Task: estimate the r2SCAN meta-GGA result for tetragonal HgAg4 [I4/m, no. 87].
Answer: magnetization M 0.0 μB per atom

Q: What does r2SCAN meta-GGA give for cubic TlHo [Pm-3m, no. 221] (remark: 4f moments left out)?
A: The magnetization M is 0.0 μB per atom.

Task: estimate the r2SCAN+rVV10 result for LuOF [P21/c].
Answer: magnetization M 0.0 μB per atom

Q: What does r2SCAN+rVV10 give for half-Heusler BiCoHf?
A: The magnetization M is 0.0 μB per atom.

Q: What does DFT (PBEsol) give for cubic In2RuLi [Fm-3m, no. 225]?
A: The magnetization M is 0.0 μB per atom.

Q: What does r2SCANh give for orthorhombic GaNaK2As2 [Ibam, no. 72]?
A: The magnetization M is 0.0 μB per atom.

Task: estimate the r2SCAN meta-GGA result for MoNiP [P-62m].
Answer: magnetization M 0.0 μB per atom

Q: What does r2SCAN meta-GGA give for orthorhombic Sn3InY2 [Amm2, no. 38]?
A: The magnetization M is 0.0 μB per atom.

Q: What does r2SCAN+U give for orthorhombic Pt6CoMgO12 [Pmmm, no. 47]?
A: The magnetization M is 0.0 μB per atom.

Q: What does r2SCAN meta-GGA give for MnGe2Se4 [Pnma]?
A: The magnetization M is 0.0 μB per atom.

Task: estimate the r2SCAN+rVV10 result for orthorhombic Sb2Te3 [Pnma, no. 62].
Answer: magnetization M 0.0 μB per atom

Q: What does r2SCAN meta-GGA give for orthorhombic ZnSrO2 [Pnma, no. 62]?
A: The magnetization M is 0.0 μB per atom.

Task: estimate the r2SCAN meta-GGA result for MgZnO2 [Pna21].
Answer: magnetization M 0.0 μB per atom

Task: estimate the r2SCAN meta-GGA result for monoclinic Al9Fe2 [P2_1/c, no. 14] (remark: the magnetic order is undecided).
Answer: magnetization M 0.1 μB per atom

Q: What does r2SCAN meta-GGA give for monoclinic NbTi2C [C2/m, no. 12]?
A: The magnetization M is 0.0 μB per atom.

Task: estimate the r2SCAN meta-GGA result for orthorhombic Sc3SiS2 [Immm, no. 71].
Answer: magnetization M 0.0 μB per atom